Sr₂AgNaCl₆ in No. 146 was studied in r²SCAN+rVV10, where its average Na Bader charge equals 0.88 e, its average Ag Bader charge equals 0.62 e, its average Sr Bader charge equals 1.64 e and its average Cl Bader charge equals -0.80 e.

Within r²SCAN, AlPd₄V in No. 123 is found to have an average V Bader charge of 1.10 e, an average Pd Bader charge of -0.78 e and an average Al Bader charge of 2.03 e.

CrRb₆F₁₂ in No. 2 was studied in r²SCAN, where its average Rb Bader charge equals 0.91 e, its average Cr Bader charge equals 2.31 e and its average F Bader charge equals -0.65 e.

Within r²SCAN+rVV10, Ba2In5As5 in Pnma is found to have an average Ba Bader charge of 1.38 e, an average In Bader charge of 0.59 e and an average As Bader charge of -1.14 e.